DFT results

Within DFT-r2SCAN, BaPtN [P4_2/mmc, no. 131] is found to have a unit-cell parameter a of 3.858 Å and a unit cell dimension c of 8.471 Å.
HfPd2Au [P4/mmm, no. 123] was studied in DFT-HSE06 (remark: doubtful: it includes the strain energy of another functional's geometry), where its formation energy per atom equals -0.78 eV atom⁻¹.
Within DFT-r2SCAN, the (001) surface of Rh4InSe8 [F-43m] (5.3 Å film) is found to have a density of states within about 0.2 eV of the Fermi energy of 0.644 states/eV per atom.
Within DFT-HSE06, a Pb atom occupying a Ba lattice site (9-fold site) in Ba4Hf3O10 [I4/mmm, no. 139] (substitution level 1/8) is found to have a theoretical largest gap near EF of 4.489 eV and a theoretical HOMO-LUMO energy gap ΔEHL of 4.489 eV.